DFT results

crystal	theory	shear modulus μ [GPa]	tensile modulus [GPa]
olivine Lu₂ZnS₄	r²SCAN	35	90